Calculations on C on P's site in CdP4 (P21/c) (site 4e at 0.4 0.6 0.1) with r2SCAN with HSE06 band edges yield a unpaired electrons (charge 0) of 1 and a unpaired electrons (charge -1) of 0.00. With r2SCAN with HSE06 band edges, we obtain for an interstitial hydrogen atom (Hᵢ) in Zn₃Mo₂O₉ (P2₁/m, no. 11) a unpaired electrons (charge +1) of 0.00, a unpaired electrons (charge 0) of 1 and a unpaired electrons (charge -1) of 0.00.